tetragonal AgScF$_4$ (P4/mmm), at 16 GPa by PET-OMat-S (machine-learned potential) -> V/N 14.6 Å^3/atom
trigonal ScBP$_2$ (P$\bar{3}$m1), uniaxial [0001] strain of -1.5% by PBE+D3(BJ) -> length of lattice vector a 3.228 Å, c 12.16 Å, ρ 3.563 g cm⁻³, nearest-neighbor distance averaged over all atoms 2.145 Å, min. Sc–1NN distance 2.522 Å, d$_{max}$ from Sc to its first coordination shell 2.712 Å
tetragonal HfSnO$_4$ (P4/nbm) by PET-OMAD-S (machine-learned potential) -> V/N 11.1 Å^3/atom
V6FeNi (Pm-3) by PBE -> V/N 12.6 Å^3/atom